r2SCAN+U gives Cs$_{5}$Na$_{4}$Ce$_{3}$F$_{18}$ in P1 a ΔH$_{f}$ of -3.53 eV per atom.